Within PBEsol ΔSCF on r2SCAN+rVV10 geometries, a surface Mo atom (bonded to H, O and 10 Mo, and to O of the adsorbate; 1.1 Å below the adsorbate-free surface's top heavy atom) beside reacted acetylacetone (enol) (split into C5H7O2 (on Mo) and H (on Mo)) on Mo(110) with half a monolayer of O adsorbed at three-fold hollows in a (2×1) pattern (coverage 0.89 per nm²) (remark: its lab check passed, but had no case like this; other products may be lower) is found to have a core-level Mo 3d5/2 binding energy (from the Fermi level, calibrated to one measured line) of 228.22 eV and a core-level Mo 3d5/2 binding-energy shift (relative to the substrate's own line) of 0.32 eV.